[PBEsol] platinum monogermanide (F4̄3m, No. 216) (remark: doubtful: it includes the strain energy of another functional's geometry): energy relative to the Pnma structure = 393.9 meV/atom
[LDA (VWN)] zinc-blende stannous sulfide (remark: doubtful: it includes the strain energy of another functional's geometry): energy relative to the Pnma structure = 395.5 meV/atom
[revPBE] calcium dihydride (P4₂/mnm, No. 136) (remark: doubtful: it includes the strain energy of another functional's geometry): energy relative to the Pnma structure = 81.40 meV/atom
[r2SCAN+D3(BJ)] HAlO₂ (Pmmn, No. 59) (remark: doubtful: it includes the strain energy of another functional's geometry): energy relative to the Pnma structure = 54.10 meV/atom